RbH2AsO4 [Fdd2, #43] was studied in r²SCAN, where its average volume of rubidium atoms by Bader partitioning equals 27.0 Å3, its average volume of hydrogen atoms by Bader partitioning equals 1.3 Å3, its average volume of arsenic atoms by Bader partitioning equals 8.3 Å3 and its average volume of oxygen atoms by Bader partitioning equals 18.6 Å3.